r2SCAN-D4//ωB97X-D3(BJ) gives the formation of the SbH₂⁺/H⁻ ion pair in electron collisions with free SbH₃ molecules (remark: not checked against measurements) a thermochemical threshold at 0 K of 10.92 eV.
r²SCAN gives diffusion of the interstitial O in bulk L12 Al3Sc (remark: not checked against measurements) a migration barrier Em of 0.59 eV.
B2GP-PLYP-D3(BJ)//ωB97X-D3(BJ) gives cleavage of the Co(CO)₂–Br bond in gas-phase CoBr(CO)₂ (remark: not checked against measurements; the double hybrid and the other functionals disagree; spin-contaminated) a bond dissociation energy (BDE) at 0 K of 2.47 eV.
HSE06 on r2SCAN+rVV10 geometries gives a vacuum-separated ZrO₂ (010) slab containing 6 cation layers and constructed from the monoclinic structure (space group P21/c) (4 H₂O adsorbed on each surface per 27 Å² cell) (remark: not checked against measurements; some molecules are loosely bound and turn easily; sensitive to the arrangement of H; the k-mesh can miss a band edge) a depth of the bulk conduction band minimum below the mean vacuum level of the two faces of 2.41 eV.
RPBE//rev-vdW-DF2 predicts that surface-bound SiF₂ on silicon-terminated TaSi₂(101̄2) (remark: the same calculation in rev-vdW-DF2 missed its lab check) has an E_ads (negative if bound) of -1.31 eV and a formation energy w.r.t. HF(g) + SiH₄(g) + H₂(g) of -2.20 eV.
detailed balance with unit sticking on optB88-vdW//rev-vdW-DF2 gives surface-bound AlH(CH₃)₂ on aluminum-terminated RuAl(100) (remark: the same calculation in rev-vdW-DF2 missed its lab check on binding energies) a log10(k_des/s⁻¹) at 200 °C of -1.6, a log10(k_des/s⁻¹) at 300 °C of 1.9 and a log10(k_des/s⁻¹) at 400 °C of 4.3.
scalar-relativistic ωB97M-V predicts that an isolated neutral Ag–Bi atom pair (lowest-energy electronic solution found, vs. two non-interacting atoms) (remark: not checked against measurements; lacks spin-orbit coupling, which matters here) has a pair potential V(r) at r = 1.2 Å of 142.7 eV, a pair potential V(r) at r = 1.3 Å of 92.61 eV, a pair potential V(r) at r = 1.4 Å of 60.09 eV, a pair potential V(r) at r = 1.5 Å of 38.62 eV, a pair potential V(r) at r = 1.6 Å of 24.64 eV and a pair potential V(r) at r = 1.8 Å of 9.449 eV.
r²SCAN predicts that monoclinic (P21/c) Hf0.5Zr0.5O2 with Ba on 6.25% of the cation sites and compensating vacancies on 3.12% of the O sites (stress-free, one quasi-random Hf15Zr15Ba2O62 cell) (remark: not checked against measurements) has an energy relative to the polar orthorhombic Pca2_1 phase of -26.0 meV per formula unit.